Simulation summary

According to HSE, Sc4ZnC2Pb in No. 187 has a ΔH_f of -0.61 eV atom⁻¹.

According to rev-vdW-DF2, AuS2Cl in C2221 (-1% uniaxial strain along [100]) has a cell volume per atom of 24.4 Å3/atom.

At the r2SCAN+rVV10 level, MnBSi in No. 11 shows a computed bandgap energy of 0.00 eV.

According to r2SCAN+D3(BJ), C12H10N2Te2 in No. 1 (at 4.5 GPa) (remark: without LO-TO splitting) has a highest optical phonon frequency at Γ of 3169 cm^-1.

According to r²SCAN, HfPdNiAl in No. 216 (constrained to the HfPdAuAl lattice) has a computed bandgap energy of 0.00 eV.

At the r²SCAN level, CsPF4 in No. 5 shows a ΔH_f of -2.68 eV atom⁻¹.

According to vdW-DF-C09, VAu3 in Pm-3m has a cell volume per atom of 16.9 Å3/atom.

At the GGA-PBEsol level, H4MnAs3NS6 in No. 146 (under biaxial strain of +2.25% in the (0001) plane, other dimensions fixed) shows a net magnetization of 0.33 Bohr magnetons per atom.

According to PET-OMAD-S (machine-learned potential), tungsten(IV) selenide (WSe2) in No. 164 (at 8 GPa) (remark: doubtful: it includes the strain energy of another functional's geometry) has an enthalpy with the P-6m2 phase taken as zero of 143.2 meV per atom.

According to HSE, SnReS4 in C2/m (at 4 GPa) has a net magnetization of 0.26 Bohr magnetons per atom.

At the HSE level, CoPdCu4Zn6 in I4/mmm shows a D(E) averaged from about 0.4 eV below to about 0.4 eV above E_F of 0.227 states/eV per atom.

At the PBEsol+D3(BJ) level, LiK2F6 in No. 189 (remark: doubtful: a missing or small moment may come from starting with too little spin, or none) shows a D(E) averaged from about 0.2 eV below to about 0.2 eV above E_F of 1.874 states/eV per atom.

At the PET-OMat-S (machine-learned potential) level, Hf3Zr3PtLi in No. 146 shows a modulus of rigidity (Hill average) of 13.28 GPa, a VRH Young's modulus of 38.07 GPa, an elastic stiffness constant C11 of 114.0 GPa, an elastic stiffness constant C12 of 76.44 GPa, an elastic stiffness constant C13 of 94.64 GPa and an elastic stiffness constant C33 of 101.8 GPa.

At the optB88-vdW level, C10H7N3 in No. 2 (remark: doubtful: it includes the strain energy of another functional's geometry) shows a ΔH_f of 0.05 eV atom⁻¹.

At the HSE level, SrCuAs in No. 109 (remark: doubtful) shows a computed bandgap energy of 0.65 eV.

At the r²SCAN level, Rb2NiBrCl2I in No. 38 (remark: doubtful) shows a reciprocal of the direction-averaged inverse hole effective mass of 7.523 m_0.

At the LAK level, Ca2PdAu3Cd2 in P3m1 (on the lattice of Ca2PdAu3In2) shows a D(E) averaged from about 0.2 eV below to about 0.2 eV above E_F of 0.349 states/eV per atom.

According to PET-OMat-S (machine-learned potential), Sc3IrZn2 in No. 123 has a cell volume per atom of 18.1 Å3/atom.

According to r2SCAN+SOC, Sr2PtAuIn12 in I4/mmm has a cell volume per atom of 26.3 Å3/atom.

According to r²SCAN, ZrPd6Ga in No. 65 (ordered variant in Cmmm) has a cell volume per atom of 15.4 Å3/atom.

According to GGA-PBEsol, a sheet of Sb2S3 has a computed minimum direct band gap of 1.270 eV.

According to r²SCAN, TaVGe in No. 74 has a largest Ge–ligand distance in the first coordination shell of 2.943 Å.

At the GGA-PBEsol level, MgTi2O4 in Fd-3m (-1.2% biaxial strain in the (111) plane) shows a D(E) averaged from about 0.4 eV below to about 0.4 eV above E_F of 0.568 states/eV per atom, an energy difference ΔE with respect to the unstrained lattice of 2.810 meV per atom and an average in-plane stress (tensile positive) of -3.326 GPa.

According to r²SCAN, YCrGa5 in No. 123 (ferromagnetic order) has a D(E) averaged from about 0.4 eV below to about 0.4 eV above E_F of 0.332 states/eV per atom, a spin polarization ratio near the Fermi energy of -10.28 % and a largest on-site spin moment of 2.807 μ_B.